First-principles data

Q: What does r2SCAN+rVV10 give for BaYCuTe3 [Cmcm]?
A: The magnetic moment is 0.00 μB per atom.

Q: What does r2SCAN meta-GGA give for K3Pd6B2 [R-3m]?
A: The magnetic moment is 0.00 μB per atom.

Task: estimate the r2SCAN+rVV10 result for ZrGeTe4 [Cmc21].
Answer: magnetic moment 0.00 μB per atom

Q: What does r2SCAN meta-GGA give for hexagonal ThCo2Ir3 [P6/mmm]?
A: The magnetic moment is 0.00 μB per atom.

Q: What does r2SCAN+rVV10 give for orthorhombic YTeI [Pmmn]?
A: The magnetic moment is 0.00 μB per atom.

Q: What does r2SCAN+rVV10 give for orthorhombic LiInI [Cmcm]?
A: The magnetic moment is 0.00 μB per atom.

Task: estimate the r2SCAN meta-GGA result for BaRhIrAs2 [I-4m2].
Answer: magnetic moment 0.00 μB per atom

Task: estimate the r2SCAN+rVV10 result for cubic Rb2AgBiCl6 [Fm-3m].
Answer: magnetic moment 0.00 μB per atom

Q: What does r2SCAN meta-GGA give for monoclinic ScC [C2/m]?
A: The magnetic moment is 0.00 μB per atom.

Q: What does DFT (PBE) give for L12 La3In?
A: The magnetic moment is 0.00 μB per atom.

Q: What does DFT (PBEsol) give for hexagonal RhPdSi [P-62m]?
A: The magnetic moment is 0.00 μB per atom.

Task: estimate the r2SCAN meta-GGA result for hexagonal LuZr2Be3B3 [P-6m2].
Answer: magnetic moment 0.00 μB per atom

Q: What does r2SCAN meta-GGA give for LaIrGe [P-6m2]?
A: The magnetic moment is 0.00 μB per atom.

Task: estimate the r2SCAN+rVV10 result for rhombohedral Bi2TeCl [R-3m].
Answer: magnetic moment 0.00 μB per atom

Task: estimate the r2SCAN meta-GGA result for trigonal SrAlTcO6 [P312].
Answer: magnetic moment 0.00 μB per atom

Q: What does r2SCAN meta-GGA give for Cs2PbF6 [Fm-3m]?
A: The magnetic moment is 0.00 μB per atom.

Q: What does r2SCAN meta-GGA give for MgRh4Ir4 [P-3m1]?
A: The magnetic moment is 0.00 μB per atom.

Task: estimate the r2SCAN meta-GGA result for Y2ZnN2S [R-3m].
Answer: magnetic moment 0.00 μB per atom

Q: What does r2SCAN+U give for CdUO4 [R-3m]?
A: The magnetic moment is 0.00 μB per atom.

Task: estimate the r2SCAN meta-GGA result for scheelite-type HoVO4 (remark: 4f moments left out).
Answer: magnetic moment 0.00 μB per atom

Task: estimate the r2SCAN meta-GGA result for cubic MgCoSb [F-43m].
Answer: magnetic moment 0.00 μB per atom

Q: What does DFT (PBE) give for Au3Tl2Bi [P3m1]?
A: The magnetic moment is 0.00 μB per atom.

Task: estimate the DFT (PBEsol) result for hexagonal TiP [P63/mmc].
Answer: magnetic moment 0.00 μB per atom

Q: What does r2SCAN+rVV10 give for orthorhombic AgBeF3 [Cmc21]?
A: The magnetic moment is 0.00 μB per atom.